DFT results

1. NH3(ads) on F-precovered Mo(110) with an F areal density of 7.1 × 10^14 cm⁻², in-plane cell area 1.12 nm²: rev-vdW-DF2 d_min(N–Mo), adsorbate N to surface Mo 2.30 Å, r_max(N–H), adsorbate-internal bonds 1.03 Å